Simulation summary

Compound, Symmetry, Method, Computed bandgap energy [eV]
KBiW2O8, C2/c, HSE06, 3.90